Simulation summary

formula & symmetry & case & functional & remark & energy of formation [eV] \\
\hline
NiPtBi2O8 & P2/m, #10 & neutral O vacancy defect (v_O) (next to 2 Bi and 1 Pt), relative to the pure elements, supercell of 24 atoms & r2SCAN & - & 2.24 \\
Ti6NbMoC4 & R3m & neutral Ti vacancy (site 2 of 2), 24-atom cell, from the pure elements & r2SCAN & - & 4.17 \\
BaCuAsS4 & I-4, #82 & neutral S self-interstitial (S_i), relative to the pure elements, supercell of 28 atoms & SevenNet-0+D3(BJ) (machine-learned potential) & - & -0.60 \\
Sn3Si3CGe5 & Cm, #8 & neutral antisite Sn on the Si sublattice (Sn_Si) (site 1 of 3), relative to the pure elements, supercell of 36 atoms & r2SCAN & - & 0.42 \\
Zr2NbSi2 & P4/mbm & neutral Nb-on-Zr antisite, 30-atom cell, from the pure elements & PBEsol & - & 0.53 \\
TlCdCrCl6 & P312, #149 & neutral Cl self-interstitial (Cl_i), relative to the pure elements, supercell of 27 atoms & r2SCAN & doubtful: the cell, or its vacuum, may be too small for this result & 1.06 \\
Au4AgCu2 & Pbam, #55 & neutral antisite Au on the Ag sublattice (Au_Ag), relative to the pure elements, supercell of 28 atoms & r2SCAN+SOC & doubtful: it includes the strain energy of another functional's geometry & -0.02 \\
TaMo3Se4Te4 & Cm, #8 & neutral interstitial O (O_i), relative to the pure elements, supercell of 24 atoms & rVV10 & - & -1.55 \\
Hf2CrRh & P4/mmm, #123 & neutral Hf vacancy defect (v_Hf), relative to the pure elements, supercell of 32 atoms & PBEsol & - & 3.99 \\
Zr3Pt2AuAl3 & P31m, #157 & neutral Au vacancy defect (v_Au), relative to the pure elements, supercell of 54 atoms & r2SCAN+SOC & doubtful: it includes the strain energy of another functional's geometry & 2.90 \\
ordered Ta0.5Nb0.5Mo3 & P4/mmm, #123 & neutral antisite Ta on the Nb sublattice (Ta_Nb), relative to the pure elements, supercell of 32 atoms & PET-MAD-S 1.6 (machine-learned potential) & - & -0.24 \\
LaAlGeO5 & C2/c, #15 & neutral O vacancy defect (v_O) (next to 1 Ge), relative to the pure elements, supercell of 48 atoms & LDA & doubtful: it includes the strain energy of another functional's geometry & 4.07 \\
Cd2HgSeTe2 & P3m1, #156 & neutral antisite Hg on the Cd sublattice (Hg_Cd) (next to 3 Se and 1 Te), relative to the pure elements, supercell of 36 atoms & TM & doubtful: it includes the strain energy of another functional's geometry & 0.72 \\
CaY3Si8 & P-4m2, #115 & neutral Si vacancy defect (v_Si) (site 3 of 4), relative to the pure elements, supercell of 24 atoms & r2SCAN & - & -0.47 \\
CsCaMnCl6 & C2, #5 & neutral Cs self-interstitial (Cs_i), relative to the pure elements, supercell of 27 atoms & r2SCAN & - & -3.42 \\
pyrite-type CdO2 & - & neutral interstitial Li (Li_i), 24-atom simulation cell, Cd-rich chemical potentials & r2SCAN & - & -1.00 \\
Sn2In3AuS8 & R3m, #160 & neutral S vacancy defect (v_S) (next to 3 In and 1 Sn), relative to the pure elements, supercell of 28 atoms & HSE06 & doubtful: it includes the strain energy of another functional's geometry & 1.35 \\
YCuSi & Pmmm, #47 & neutral interstitial B (B_i), relative to the pure elements, supercell of 24 atoms & PBEsol & - & 1.04 \\
In2Al2PSb3 & Pm, #6 & neutral In vacancy defect (v_In) (next to 1 P and 3 Sb), relative to the pure elements, supercell of 32 atoms & PET-OMat-S (machine-learned potential) & - & 1.46 \\
TiTa2NbC4 & P4/mmm & neutral C vacancy (next to 1 Nb, 4 Ta and 1 Ti), 32-atom cell, from the pure elements & optB88-vdW & doubtful: it includes the strain energy of another functional's geometry & 1.19 \\
La2Zn4Ga3Sn & P-4m2 & neutral Zn vacancy (site 3 of 3), 30-atom cell, from the pure elements & HSE06 & doubtful: it includes the strain energy of another functional's geometry & 0.37 \\
ordered Zr0.25Ti0.75Te2 & - & neutral antisite Zr on the Ti sublattice (Zr_Ti) in a sheet, relative to the pure elements, supercell of 36 atoms & r2SCAN & - & -0.65 \\
Pd3CuZn2 & P4/mmm, #123 & neutral Cu vacancy defect (v_Cu), relative to the pure elements, supercell of 24 atoms & r2SCAN-L & doubtful: it includes the strain energy of another functional's geometry & 0.75 \\
NbTi3O8 & C2/m, #12 & neutral O self-interstitial (O_i), relative to the pure elements, supercell of 36 atoms & MACE-MPA-0 (machine-learned potential) & - & -1.12 \\
PdNi5PtGe4 & P3m1, #156 & neutral Ni vacancy defect (v_Ni) (next to 6 Ge, 4 Ni and 1 Pt), relative to the pure elements, supercell of 33 atoms & HSE06 & doubtful: it includes the strain energy of another functional's geometry & 0.80 \\
SrAu2Al2 & P4/nmm, #129 & neutral antisite Al on the Au sublattice (Al_Au) (5-fold site), relative to the pure elements, supercell of 40 atoms & r2SCAN & doubtful & 1.15 \\
ordered GaAs0.75Sb0.25 & I-42m, #121 & neutral Ga vacancy defect (v_Ga), relative to the pure elements, supercell of 40 atoms & MACE-MPA-0 (machine-learned potential) & - & 1.58 \\
In7GaTe3Se5 & P3m1, #156 & neutral antisite Te on the In sublattice (Te_In) (site 2 of 7), relative to the pure elements, supercell of 48 atoms & MS1 & doubtful: it includes the strain energy of another functional's geometry & 2.03 \\
B3N2As & I-4m2, #119 & neutral N self-interstitial (N_i), relative to the pure elements, supercell of 30 atoms & HSE06 & doubtful: it includes the strain energy of another functional's geometry & 1.45 \\
Ca2Pt4AgGa3 & P-4m2 & neutral Pt vacancy (site 3 of 3), 40-atom cell, from the pure elements & PBEsol & - & 1.00 \\
Ag2SnSbTe4 & P2/m & neutral Te-on-Sb antisite, 32-atom cell, from the pure elements & HSE06 & doubtful: it includes the strain energy of another functional's geometry & 0.71 \\
Rb3NbSe3Te & R3m, #160 & neutral antisite Nb on the Te sublattice (Nb_Te), relative to the pure elements, supercell of 32 atoms & PBEsol & - & 7.54 \\